compound	system	functional	remark	lower limit of log10 of the uptake rate on W(110) over that on Si3N4 (550 °C)	upper limit of log10 of the uptake rate on W(110) over that on Si3N4 (550 °C)
bare W(110) surface versus an amorphous Si3N4 surface with 4.3 NH2 per nm² and 4.3 NH per nm²	initial uptake of MoCl5 after the inhibitor trimethoxy(phenyl)silane (100 Pa; a layer with a one-molecule gap in each cell wherever it stays), precursor at 10 Pa	transition-state theory on rev-vdW-DF2//r²SCAN+rVV10 (no better than guessing on published processes)	this method missed its lab check on sticking probabilities; first steps on ideal surfaces, not a film's selectivity; one patch of a glass that a learned potential made; the limits are for a further step that takes 1 s or no time; the slab has a lower form; this approach missed its lab check on selectivity; uptake on Si3N4 may be too high; uptake on W(110) may be too high	0.4	1.4